Task: estimate the PBEsol result for a neutral F interstitial in S (space group P3121) (24-atom cell).
Answer: largest atomic shift in the host crystal 1.136 Å

Task: estimate the PET-OMat-S (machine-learned potential) result for TiSiC₂ (space group P3m1).
Answer: min. optical phonon freq. at Γ (imag. as negative) 98.71 cm^-1

Q: What does PBE give for the (001) surface of TiNbN₂ (space group I4₁/amd) (4.3 Å film)?
A: The mean NN distance is 2.136 Å, the film thickness (nucleus to nucleus) is 2.389 Å and the shortest interatomic contact is 2.117 Å.

Task: estimate the PBE result for the (010) surface of marcasite iron ditelluride (space group Pnnm) (15.4 Å film) (remark: doubtful).
Answer: work function φ 4.7 eV

Task: estimate the PBE result for the (110) surface of NiIr (space group P4/mmm) (7.5 Å film).
Answer: mean NN distance 2.550 Å, film thickness (nucleus to nucleus) 5.529 Å and shortest interatomic contact 2.540 Å

Task: estimate the LDA result for HgAlInSe₄ (space group C2) (remark: doubtful: it includes the strain energy of another functional's geometry).
Answer: excess enthalpy over a mechanical mixture of I4̄ HgIn₂Se₄ and I4̄ HgAl₂Se₄ 2.656 meV per atom

Q: What does HSE06@PBE give for the (110) surface of cubic cadmium telluride (11.5 Å film)?
A: The electron affinity (EA) is 3.6 eV.
As measured, CdTe (F-43m) has an electron affinity of 4.5 eV (300 K).

Q: What does PBEsol give for a neutral Si-site vacancy in ordered TiSi₀.₅Ge₀.₅ (space group P6̄m2) (36-atom cell, from the pure elements)?
A: The formation energy is 2.7 eV.

Q: What does LDA give for Sn incorporated on the As sublattice in w-boron arsenide (under -2% of biaxial strain in the (0001) plane, 1 in 18) (remark: doubtful: it includes the strain energy of another functional's geometry)?
A: The ΔE_sub is 2.2 eV.

Task: estimate the HSE06@PBE result for a two-dimensional crystal of W₃S₃TeSe₂ (space group Cm) (1 layer).
Answer: theoretical Eg (direct) 2.175 eV

Q: What does LDA (VWN) give for a sheet of MoTe2 (space group P21/m) (1 layer)?
A: The density of states within about 0.2 eV of the Fermi energy is 0.268 states/eV per atom.

Q: What does PBEsol give for TiMo (space group Cmme)?
A: The density of states within about 0.2 eV of the Fermi energy is 1.356 states/eV per atom.

Task: estimate the PET-OMat-S (machine-learned potential) result for a neutral W-site vacancy (site 1 of 2) in W₂MoCrN₄ (space group P3m1) (32-atom cell, from the pure elements).
Answer: formation energy 0.4 eV

Q: What does SCAN give for the (010) surface of Si₂N₂O (disilicon dinitride oxide) (space group Cmc2₁) (11.1 Å film) (remark: doubtful: it includes the strain energy of another functional's geometry)?
A: The specific surface energy is 2.3 J/m^2.

Task: estimate the revPBE result for the (110) surface of CuTlSe2 (space group I-42d) (6.2 Å film).
Answer: ionization energy 4.8 eV

Task: estimate the PBE result for the (110) surface of TiWSi₄ (space group F222) (4.1 Å film).
Answer: density of states within about 0.2 eV of the Fermi energy 0.604 states/eV per atom